Calculated properties

| Crystal | Case | Functional | Remark | Result |
|---|---|---|---|---|
| Cl-covered Si(001)-2×1 with rebonded SB steps | reaction Ge2H6(g) + Cl* → GeH3* + GeH3Cl(g) (exchange with a surface group; the two bonds swap partners) at a surface Si atom that is rebonded to a step, 4.73 nm² cell | HSE06-D3(BJ)//r²SCAN+rVV10 with a ωB97M-V cluster correction | not checked against measurements | adsorption energy of the reactant before it reacts (negative values mean binding) -0.40 eV |
| α-cristobalite SiO2(101) with 4.9 F per nm² | ligand transfer F* + Ga(CH3)3 → CH3* + GaF(CH3)2, which hands CH3 to a top Si atom (originally bonded to 3 O and 1 F), 1.63 nm² cell | ωB97M-V//r²SCAN+rVV10 with a CCSD(T) cluster correction | not checked against measurements | ΔE_ads before reaction (negative if bound) -0.40 eV; overall reaction energy, separated reactants to separated products 0.10 eV; reaction energy to the adsorbed products, referenced to the separated reactants, excluding desorption -0.26 eV; desorption energy (E_des) of the gas-phase product 0.37 eV |